DFT results

[r²SCAN] Cs2Hg3C22 (cesium mercury carbide) (#10): calculated bandgap = 0.00 eV
[HSE] Sn7Ge3O20 (#65): calculated bandgap = 2.87 eV